* (110) surface of germanium with every outermost atom terminated by a single hydrogen atom, etch step (*Ge)(*GeH)2Ge(OH) + H2O(g) → (*Ge)(*GeH)Ge(OH)2 + *GeH2 (H2O breaking the Ge-Ge chain bond), 1.36 nm² cell: r²SCAN+rVV10 Ge-O distance at the transition state (a bond that the reaction forms) 1.91 Å, Ge-H distance at the transition state (a bond that the reaction forms) 1.79 Å, O-H distance at the transition state (a bond that the reaction breaks) 1.19 Å, Ge-Ge distance at the transition state (a bond that the reaction breaks) 3.55 Å, lower bound on the transition state's imaginary frequency 679 cm-1